With LDA, we obtain for tantalum at the titanium position in Mg$_{2}$TiGeO$_{6}$ in R3, rhombohedral (site fraction 1/4) (remark: doubtful) a substitutional energy of 1.9 eV.
Calculations on wurtzite cadmium(II) telluride(10$\bar{1}$0) surface (12.1-Å-thick slab) with GGA-PBE yield a nearest-neighbor distance averaged over all atoms of 2.820 Å, a slab thickness between the outermost nuclei of 9.994 Å and a smallest interatomic separation of 2.748 Å.
Calculations on Al4AsP3 in P-43m with GGA-PBEsol yield a hole effective mass (harmonic mean over directions) of 0.312 m0, a Hill-averaged shear modulus G$_{H}$ of 44.07 GPa, an aggregate Young's modulus Y (VRH) of 112.3 GPa, a maximum zone-centre vibrational frequency of the computational cell of 423.2 cm^-1, a ΔE$_{mix}$ vs. F$\bar{4}$3m AlP and F$\bar{4}$3m AlAs of 4.965 meV/atom and a Poisson's ratio from the Hill-averaged bulk and shear moduli of 0.275.
Calculations on a neutral germanium-site vacancy (site 1 of 5) in ordered Ge$_{0.625}$Si$_{0.375}$ in P3m1, trigonal (periodic cell with 32 atoms) with GGA-PBEsol yield an average outward displacement of the defect's nearest neighbors of -0.327 Å and a largest displacement magnitude among host-lattice atoms of 0.492 Å.
With rev-vdW-DF2, we obtain for a neutral selenium antisite on the germanium site in a sheet of GeSb$_{2}$Se$_{4}$ (28-atom host supercell, chemical potentials taken from the elemental phases) an E$_{f}$ of 1.1 eV.
With r²SCAN, we obtain for LaSi$_{2}$NbO$_{8}$(100) surface in I$\bar{4}$m2, tetragonal (6.9-Å-thick slab) an ionization potential of 7.5 eV.
With r²SCAN, we obtain for Cl substituting for O (site 3 of 8) in Hf2TiVO8 in Pm (1 in 16) a total spin magnetic moment of the cell of 3 μ_B and a largest on-site spin moment of 1.243 μ_B.
With GGA-PBEsol, we obtain for Sb substituting for Si (site 1 of 5) in SnSi5Ge5C in Pm (1 in 10) a substitutional energy of -0.2 eV.
Calculations on a neutral C vacancy in ScTaInC in P-6m2 (32-atom cell) with GGA-PBE yield an electronic density of states near the Fermi level (within about 0.4 eV) of 0.451 states/eV per atom.
Calculations on B3 magnesium monoxide with LDA yield a calculated band gap of 3.4 eV. Experimentally, MgO (rock-salt, Fm-3m) has a band gap of 7.8 eV (approximate).
Calculations on HoS in Fm-3m with HSE yield a largest on-site spin moment of 3.927 μ_B.
Calculations on a 2D sheet of gallium monosulfide in R3m, rhombohedral (4 layers thick) with PET-OMAD-S+D3(BJ) (machine-learned potential) yield a cleavage energy of 0.5 J/m².
Calculations on Mo$_{4}$Ag in Fmmm, orthorhombic with PET-OMat-S (machine-learned potential) yield an average volume per atom of 16 A^3/atom.
Calculations on a 2D sheet of ordered In$_{0.5}$Ga$_{0.5}$Se with PBE+rVV10L (remark: doubtful) yield an ionization potential of 5.9 eV.
With WC, we obtain for Ag$_{2}$CuSb in Pmn2$_{1}$, orthorhombic an electronic density of states near the Fermi level (within about 0.2 eV) of 0.243 states/eV per atom.
Calculations on cubic mercury(II) telluride(110) surface in F$\bar{4}$3m, cubic (14.1-Å-thick slab) with GGA-PBE yield an ionization potential of 4.9 eV. In the lab, HgTe (F-43m) shows an ionisation energy of 5.5 eV (photoelectric threshold).
With HSE06@PBE, we obtain for lanthanum yttriate(11$\bar{2}$0) surface in P3m1, trigonal (7.6-Å-thick slab) a calculated band gap of 4.3 eV.
With LDA, we obtain for a neutral aluminum-site vacancy (site 2 of 2) in Sc$_{3}$InAl$_{2}$N$_{6}$ in C2, monoclinic (36-atom host supercell, chemical potentials taken from the elemental phases) (remark: doubtful: it includes the strain energy of another functional's geometry) an E$_{f}$ of 7.9 eV.
With HSE06@PBE, we obtain for the (010) surface of Ge2STe in Cm (4.0 Å film) an ionization potential of 5.2 eV.
Calculations on a 2D sheet of Hf$_{3}$S$_{5}$Se in R3, rhombohedral (2 layers thick) with r²SCAN yield a hole effective mass (harmonic mean over directions) of 0.267 m0.
Calculations on a 2D sheet of 2H-tungsten(IV) telluride (2 layers thick) with revPBE yield a calculated direct band gap of 1.090 eV.
Calculations on a neutral copper-site vacancy (6-fold site) in Ba$_{2}$YCu$_{3}$O$_{8}$ in P4/mmm, tetragonal (28-atom host supercell, chemical potentials taken from the elemental phases) with GGA-PBE yield an E$_{f}$ of 4.0 eV.
Calculations on the (11-20) surface of MgSiAs2 in P3m1 (10.1 Å film) with GGA-PBEsol yield a surface energy per unit area of 0.3 J/m².
With GGA-PBEsol, we obtain for NiAs-type chromium(II) telluride(11$\bar{2}$0) surface in P6$_{3}$/mmc, hexagonal (4.0-Å-thick slab) a work function Φ of 4.2 eV.
With r2SCAN+SOC, we obtain for Cd substituting for In in In in Im-3m (1 in 32) (remark: doubtful: it includes the strain energy of another functional's geometry) a substitutional energy of 0.0 eV.
With GGA-PBEsol, we obtain for Sc$_{2}$GeSiO$_{7}$ in Cm, monoclinic a m$_{e}$* of 2.22 m0.
With r2SCAN+D3(BJ), we obtain for BiSb$_{3}$Se$_{2}$Te$_{4}$ in Cm, monoclinic a formation enthalpy of -0.2 eV atom⁻¹.
Calculations on Al2In3P3Sb2 in Cm with r²SCAN yield an average distance between In and its 4 nearest neighbours of 2.647 Å and an average distance between Al and its 4 nearest neighbours of 2.531 Å.
Calculations on Br substituting for Te (site 3 of 6) in Bi3SbTe6 in Cm (1 in 18) with PBE+D3(BJ) yield an a of 7.639 Å, a b lattice parameter of 4.402 Å, a lattice constant c of 19.87 Å, an average bond length at the dopant site (3 nearest neighbors) of 3.108 Å and a per-atom volume change ΔV/V$_{0}$ of -0.004 %.
Calculations on the (0001) surface of beta-Sn3N4 in P63/m (5.2 Å film) with r²SCAN yield an electron affinity (EA) of 5.6 eV.
With GGA-PBE, we obtain for zincblende niobium(III) nitride(110) surface in F$\bar{4}$3m, cubic (8.4-Å-thick slab) a surface energy per unit area of 1.0 J/m².
With rev-vdW-DF2, we obtain for In2GaAl3P6 in Cm (remark: doubtful: it includes the strain energy of another functional's geometry) a ΔE$_{mix}$ vs. R3m GaAlP$_{2}$ and R3m InAlP$_{2}$ of -1.222 meV/atom.